(110)-oriented BaCuBi surface (I4_1md, No. 109), t_film = 8.3 Å by hybrid DFT (HSE06) => theoretical energy band gap 0.8 eV
Ca2Ni (Cmcm), (001) surface, 4.0 Å film by hybrid DFT (HSE06) => theoretical energy band gap 0.0 eV